{"compound": "GaBP2", "space_group": "R3m, No. 160", "system": "(0001) in-plane biaxial strain of +2%, no out-of-plane cell relaxation", "method": "r²SCAN", "calculated min. direct gap [eV]": 1.272}
{"compound": "sodium lanthanum titanate", "space_group": "Amm2, No. 38", "method": "AM05", "calculated min. direct gap [eV]": 2.378}
{"compound": "glaserite-type K3NaCr2O8", "method": "HSE", "calculated min. direct gap [eV]": 4.245}
{"compound": "ytterbium monotelluride", "space_group": "Fm-3m, No. 225", "system": "fixed EuTe cell", "method": "HSE", "remark": "4f levels left out", "calculated min. direct gap [eV]": 3.321}
{"compound": "BaPb3Al2Nb2O12", "space_group": "I4mm, No. 107", "method": "HSE06@PBE", "calculated min. direct gap [eV]": 2.746}
{"compound": "normal spinel cobalt gallate", "method": "rSCAN", "calculated min. direct gap [eV]": 1.470}
{"compound": "WMoS4", "system": "freestanding sheet", "method": "r²SCAN", "calculated min. direct gap [eV]": 1.819}
{"compound": "PbZnS2", "space_group": "R-3m, No. 166", "method": "GGA-PBE", "remark": "doubtful: the gap is so narrow that the bands may be crossed or inverted", "calculated min. direct gap [eV]": 0.801}